Calculated properties

According to GGA-PBEsol, Cd$_3$Mg$_3$S$_5$Te [P3m1, trigonal] (+4.5% [0001]/[1$\bar{1}$00] shear strain) has an energy relative to the unstrained cell of 2.176 meV/atom and a shear stress of 0.600 GPa.
According to SevenNet-0 (machine-learned potential), CdHgSeTe [P3m1, trigonal] (remark: without LO-TO splitting) has a highest zone-center phonon frequency of 155 cm-1.
According to GGA-PBEsol, In3GaP4 [Amm2] (remark: without LO-TO splitting) has a highest zone-center phonon frequency of 339 cm-1.
According to GGA-PBEsol, Zn4SnSiO8 [C2/m] (on the lattice of Cd4SnSiO8) (remark: doubtful) has a hole mass (harmonic mean over directions) of 1.845 m_e.